PET-OMat-S (machine-learned potential) predicts that Ti<sub>2</sub>TaRh (P4/mmm, tetragonal) has a modulus of rigidity (Hill average) of 38.71 GPa, a modulus of elasticity (Hill average) of 107.6 GPa, an elastic stiffness constant C<sub>11</sub> of 194.3 GPa, an elastic stiffness constant C<sub>12</sub> of 183.0 GPa, an elastic stiffness constant C<sub>13</sub> of 126.2 GPa and an elastic stiffness constant C<sub>33</sub> of 209.2 GPa.

DFT-HSE06 gives LaInS<sub>2</sub> (R-3m, rhombohedral) a formation energy per atom of -1.57 eV atom⁻¹.